Compound; Space group; Theory; Total magnetic moment per atom [μB per atom]
Sn₄C; #164; DFT (r2SCAN); 0.0